Calculated properties

DFT (LDA) run on CuCdMg4O6 (P2/m, #10) finished: maximum atom-resolved spin moment = 0.551 μB
DFT (r2SCAN) run on SiGe5N8 (Pm, #6), point defect v_Ge^0 (site 1 of 5), simulation box of 28 atoms (remark: doubtful) finished: maximum atom-resolved spin moment = 0.658 μB
DFT-PBE run on CrLiSSe (R3m, #160), (11-20) surface, 3.6 Å thick finished: maximum atom-resolved spin moment = 2.731 μB
DFT (r2SCAN) run on LiNbO3-type lithium tantalate, point defect Hg_Li, 1/14 substitution (remark: doubtful) finished: maximum atom-resolved spin moment = 0.193 μB
DFT-PBEsol run on tetragonal FeTe (P4/nmm), sheet, 1 layer finished: maximum atom-resolved spin moment = 1.835 μB
r²SCAN+rVV10 run on Fe2SrP4O14 (P-1, #2) (remark: not the ground state) finished: maximum atom-resolved spin moment = 3.989 μB
DFT-PBEsol run on B2 PdMn (Pm-3m, #221), (110) surface, 13.0 Å thick (remark: not the ground state; doubtful: differences from other cells or methods may come from unequal k-meshes, smearings or other settings) finished: maximum atom-resolved spin moment = 3.991 μB
DFT (LDA) run on calcium manganite (CaMnO3) (Pnma, #62) (remark: not the ground state) finished: maximum atom-resolved spin moment = 2.877 μB; vs expt.: ordered moment = 2.75 μB (orthorhombic perovskite, for Mn)